Computed values

According to DFT (r2SCAN), WTlOBr4 in C2/m has a density of states within about 0.2 eV of the Fermi level of 0.863 states/eV per atom.
According to DFT (LDA), intermetallic Nb<sub>2</sub>MoAu in Fm-3m, No. 225 has a density of states within about 0.2 eV of the Fermi level of 0.985 states/eV per atom and a mean Fermi velocity of 3.341 10⁵ m/s.
At the HLE17 level, intermetallic Nb<sub>2</sub>W<sub>3</sub>Mo<sub>4</sub> in P-3m1, No. 164 (+0.5% biaxial strain in the (0001) plane) shows a density of states within about 0.2 eV of the Fermi level of 0.577 states/eV per atom.
According to DFT (PBEsol), intermetallic MnFe<sub>3</sub> in Pm-3m, No. 221 (remark: doubtful) has a density of states within about 0.2 eV of the Fermi level of 1.593 states/eV per atom, a mean Fermi velocity of 2.838 10⁵ m/s and a largest spin moment on one atom of 0.000 μB.
At the WC level, intermetallic SrTiPt<sub>2</sub>Al in I-4m2, No. 119 shows a density of states within about 0.2 eV of the Fermi level of 1.054 states/eV per atom.
At the DFT (PBEsol) level, intermetallic BaCaZn<sub>2</sub>In<sub>2</sub> in P-3m1, No. 164 shows a density of states within about 0.2 eV of the Fermi level of 0.429 states/eV per atom, a shear modulus (Hill average) of 29.40 GPa, a Young's modulus (Hill average) of 71.45 GPa, an elastic constant C11 of 102.8 GPa, an elastic constant C12 of 25.19 GPa and an elastic constant C13 of 17.98 GPa.
At the DFT (PBEsol) level, the barium indium zinc germanide BaInZn<sub>2</sub>Ge in Imm2, No. 44 shows a density of states within about 0.2 eV of the Fermi level of 0.268 states/eV per atom, a shear modulus (Hill average) of 34.83 GPa, a Young's modulus (Hill average) of 85.89 GPa, a Drude plasma energy (mean over directions) of 3.942 eV, a resistivity times mean free path, ρλ (mean over directions) of 24.14 10⁻¹⁶ Ω m² and a Poisson's ratio (Hill average) of 0.233.
At the HSEsol level, the copper mercury lead sulfide Cu<sub>2</sub>HgPbS<sub>4</sub> in I-42m, No. 121 shows a density of states within about 0.2 eV of the Fermi level of 0.018 states/eV per atom.
At the DFT (r2SCAN) level, the titanium copper nickel boride Ti<sub>2</sub>Cu<sub>4</sub>Ni<sub>2</sub>B in I4/mmm, No. 139 shows a density of states within about 0.2 eV of the Fermi level of 1.053 states/eV per atom.
At the DFT (LDA) level, Sr<sub>2</sub>ZnCd<sub>3</sub>Ge<sub>2</sub>Si<sub>2</sub> in C2, No. 5 shows a density of states within about 0.2 eV of the Fermi level of 0.271 states/eV per atom.
According to WC, the barium cadmium aluminum silicide BaCdAl<sub>2</sub>Si in Imm2, No. 44 has a density of states within about 0.2 eV of the Fermi level of 0.269 states/eV per atom.
At the LDA+U level, ErCu4Zn in F-43m (on the lattice of ScCu4Zn) shows a density of states within about 0.2 eV of the Fermi level of 0.504 states/eV per atom, a spin polarisation near the Fermi level of -5.94 % and a largest spin moment on one atom of 2.950 μB.
At the DFT (r2SCAN) level, intermetallic NiCoGa<sub>2</sub> in P4/mmm, No. 123 shows a density of states within about 0.2 eV of the Fermi level of 0.415 states/eV per atom and a mean Fermi velocity of 4.768 10⁵ m/s.
According to SCAN, MgHf3P4 in Pm-3m has a density of states within about 0.2 eV of the Fermi level of 0.253 states/eV per atom.
At the DFT (LDA) level, the hafnium titanium selenide HfTi<sub>2</sub>Se<sub>6</sub> in R-3, No. 148 shows a density of states within about 0.2 eV of the Fermi level of 0.272 states/eV per atom.
At the hybrid DFT (HSE06) level, the titanium tungsten silicide Ti<sub>2</sub>WSi<sub>6</sub> in C222, No. 21 shows a density of states within about 0.2 eV of the Fermi level of 0.216 states/eV per atom.